Computed values

When Cr5B3 [I4/mcm] is calculated with HISS, the density of states within about 0.4 eV of the Fermi level is 0.440 states/eV per atom.
When Ca2NbO3 [Immm] (on the lattice of Ca2VO3) is calculated with PBEsol (remark: doubtful: a missing or small moment may come from starting with too little spin, or none), the density of states within about 0.4 eV of the Fermi level is 0.437 states/eV per atom.
When Ir2Cu2Ag2Ni [P1] (ordered P1 structure with 68% unlike-atom pairs) is calculated with PBEsol, the density of states within about 0.4 eV of the Fermi level is 1.108 states/eV per atom and the energy relative to the Cm order with 82% unlike pairs is -24.38 meV/atom.
When Ta3Co7FeAl [P3m1] is calculated with r2SCAN, the density of states within about 0.4 eV of the Fermi level is 1.019 states/eV per atom, the spin polarisation near the Fermi level is -23.12 % and the largest spin moment on one atom is 2.642 μB.
When Sn4Ag3Ni5Zr4 [P-43m] is calculated with optB88-vdW, the density of states within about 0.4 eV of the Fermi level is 0.382 states/eV per atom.
We ran PBEsol on ZrHfCd2N4 [Cmmm] and found that its density of states within about 0.4 eV of the Fermi level is 0.234 states/eV per atom and its energy relative to the P2/m order is 188.5 meV/atom.
We ran r2SCAN+rVV10 on FeGe4O4 [Ibam] and found that its density of states within about 0.4 eV of the Fermi level is 0.287 states/eV per atom.
We ran PBEsol on ordered Ta0.5Nb0.5Co2 [P63mc] (AFM, alternating (11-20) planes) and found that its density of states within about 0.4 eV of the Fermi level is 1.461 states/eV per atom, its spin polarisation near the Fermi level is -1.29 %, its largest spin moment on one atom is 0.068 μB and its energy relative to the ferromagnetic start is -0.02 meV per Co atom.
We ran r2SCAN+rVV10 on Ga2BN2Sb [P3m1] and found that its density of states within about 0.4 eV of the Fermi level is 0.102 states/eV per atom.
We ran r2SCAN on MoV2Se6 [P-1] (ordered variant in C2/m) and found that its density of states within about 0.4 eV of the Fermi level is 0.403 states/eV per atom.
When Fe11Si [Cmmm] (spins ferromagnetic) is calculated with AM05, the density of states within about 0.4 eV of the Fermi level is 0.906 states/eV per atom, the spin polarisation near the Fermi level is 20.49 % and the largest spin moment on one atom is 2.318 μB.
We ran PBEsol on CoRbSe2 [C2/c] and found that its density of states within about 0.4 eV of the Fermi level is 0.863 states/eV per atom and its largest spin moment on one atom is 1.037 μB.